{"compound": "bare Ir(111) slab", "system": "reaction HfCp(NMe2)3 → C11H22HfN3* + H* (by C-H scission; HfCp(NMe2)3 = (cyclopentadienyl)tris(dimethylamido)hafnium), simulation cell cross-section 1.02 nm²", "method": "r2SCAN+rVV10", "remark": "crowded by its periodic images", "Bader charge of the reacting Ir atom at the transition state [e]": 0.05, "Bader charge of the reacting C atom at the transition state [e]": -0.36, "Bader charge of the reacting H atom at the transition state [e]": 0.03}